{"formula": "α-cristobalite SiO2(101) with 4.9 single silanols per nm²", "case": "etch step (*NH)(*O)2SiF + HF(g) + NH3(g) → (*NH)(*O)SiF2 + *OH + NH3(g) (HF breaking the Si-O back bond, with NH3 as the proton's relay; NH in place of one of the site's O neighbours), 1.63 nm² cell", "xc": "HSE06-D3(BJ)//r²SCAN+rVV10", "remark": "r2SCAN+rVV10 missed its lab check on barriers; a barrierless path may exist; a better way to the gas may need less; a lower adsorbed state, with the proton already passed, may exist; the saddle may be that of another motion", "overall barrier (largest rise from any state to a later one, desorption included) [eV]": 1.68}
{"formula": "aqueous SiF3-CH2SiH3 + H2O reaction (Si–C cleavage, cluster model of SiC or SiCO)", "case": "3 further explicit waters, in pure water, an alternative to the lowest path found, associative path", "xc": "DLPNO-CCSD(T)/CBS//B3LYP-D4 plus ωB97M-V/SMD solvation", "remark": "this method missed its lab check", "Gibbs energy barrier at 25 °C (largest rise from the reactants or any minimum reached first) [kJ/mol]": 165.8}
{"formula": "amorphous Al2O3 with 7.2 OH per nm²", "case": "reaction [C2H3O2]* + Mo(cht)(CO)3 → [C2H3O2]Mo(cht)(CO)2* + CO (Mo(cht)(CO)3 = tricarbonyl(cycloheptatriene)molybdenum) at a full inhibitor layer of acetic acid (bound by AcOH + OH* → C2H3O2* + H2O; 5.4 per nm²), 1.11 nm² cell", "xc": "optB88-vdW//r²SCAN+rVV10", "remark": "not checked against measurements; an unconfirmed saddle; one patch of a glass that a learned potential made; the reference layer relaxed to a lower form; the slab has a lower form", "transition-state energy (relative to the separated reactants) [eV]": 0.81, "activation barrier (from the adsorbed state) [eV]": 1.70}
{"formula": "vitreous Zn2SiO4", "case": "reaction Si-O + H2O → Si-OH + H-O of one molecule with one Si-O bond, at one 1.62 Å bond picked for a low transition state, with the attacked Si bonded to 4 O, and the leaving O to 1 Si and 2 Zn at angles of 95° and 142° to the bond, in the product", "xc": "r²SCAN+rVV10", "remark": "a learned potential made the glass; other bonds change too; the attacked bond doesn't fully break", "distance from the attacked Si to the leaving O [Å]": 1.72, "distance from the attacked Si to the molecule's O [Å]": 1.82, "distance from the molecule's O to the transferred H [Å]": 2.33, "distance from the leaving O to the transferred H [Å]": 0.97}